Computed values

## initially bare diamond(100), with symmetric dimers (2×1), after adsorbing 1.0 HCl per nm², 1.01 nm² surface cell
HSE06//r2SCAN+rVV10 results
remark: r2SCAN+rVV10 missed its lab check on level shifts; r2SCAN+rVV10's magnetism here may be an artefact
Ev of the slab's upper half relative to E_vac: -6.29 eV
local LUMO energy in the slab's upper half (vacuum level as zero): -3.70 eV